Computed values

formula  symmetry  case  functional  remark  result  lab value
hexagonal ReW2C3  P63/mmc  -  r2SCAN  -  volume 10 Å³ per atom  -
tetragonal Ga2ZnSiN4  I-42m  -  r2SCAN  -  volume 11 Å³ per atom  -
cubic In2CuS4  Fd-3m  spin-orbit: if heavy  anisotropic Eliashberg theory in r²SCAN  -  superconducting temperature by anisotropic Eliashberg theory in r2SCAN, with any correction for spin-orbit coupling 0.0 K  -
monoclinic NbTiS4  P2/m  -  r²SCAN+rVV10  -  spin polarisation of the current, negative for the minority spin 0.00 %; root-mean-square Fermi velocity 4.74 10⁵ m/s; lowest plasma frequency of any direction 1.27 eV; resistivity times mean free path 20.5 10⁻¹⁶ Ω m²; resistivity times mean free path, along the best axis 12.9 10⁻¹⁶ Ω m²; resistivity times mean free path, along the worst axis 138.2 10⁻¹⁶ Ω m²  -
LiMgAg6  Fm-3m  (331) surface  r2SCAN  -  surface energy 1.0 J/m²  -
hexagonal Sn3Sc5O  P63/mcm  -  r²SCAN+rVV10  -  bulk modulus 94 GPa  -
tetragonal TaScO4  I-4m2  (101) facet  r2SCAN  -  surface energy 1.0 J/m²  -
monoclinic TaLuPbSrO6  P21  -  r2SCAN  -  bulk modulus 125 GPa  -
hexagonal Mo3Ca2O8  P63mc  (10-10) facet  r2SCAN  -  ionization potential 4.2 eV  -
hexagonal PtOsRe6  P-6m2  -  PBEsol  -  density 21.61 g/cm³; energy above competing phases 22 meV/atom; states at Fermi level 0.78 per eV per atom  -
orthorhombic InY3Se6  Cmc21  -  AMSET without the carriers' screening of phonons (r²SCAN's bands fitted to HSE06's, with spin-orbit coupling)  -  share of polar phonons in the pure crystal's scattering of holes at 900 K 97 %; ratio of the best axis's peak power factor with holes at 900 K by AMSET to the worst axis's at that doping 4.2; peak power factor with holes at 900 K by AMSET along the best axis 7.3 μW/(cm K²); conductivity with 10¹⁹ holes per cm³ at 900 K by AMSET 7 S/cm; mobility with 10¹⁹ holes per cm³ at 900 K by AMSET 4 cm²/(V s)  -
ZrCo3Ge2  C2/m  -  r2SCAN  -  formation energy -0.3 eV per atom  -
LiCu4B10C10N10I5  P1  gap: HSE06, wavelength: 589, thickness: 500  r²SCAN with spin-orbit coupling, by independent particles and with the shift to HSE06's gap  rough  absorption coefficient at 589 nm with spin-orbit coupling 6.38 per μm  -
rhombohedral TaMgC2  R-3m  -  r2SCAN  -  shear modulus 115 GPa; Young's modulus 288 GPa  -
Li2Te  P63/mmc  -  r²SCAN+rVV10  -  density 3.43 g/cm³; energy above competing phases 111 meV/atom; cohesive energy 2.98 eV/atom  Li2Te (Fm-3m): cohesive energy 2.97 eV per atom (heats of formation); Li2Te (fluorite, Fm-3m): density 3.39 g/cm³ (X-ray)
monoclinic TaLaO4  C2/c  -  HSE06  -  calculated least direct gap 5.81 eV  -